Simulation summary

The (110) facet of Ba$_4$PbAt$_4$ in C2/m (film 9.6 angstroms in thickness) was studied in WC, where its conduction band minimum below the vacuum level equals 2.60 eV.

The (11-20) facet of La$_3$N$_2$S in P-3m1 (film 9.5 angstroms in thickness) was studied in r2SCAN+SOC, where its density of states within about 0.2 eV of the Fermi energy equals 0.372 states/eV per atom.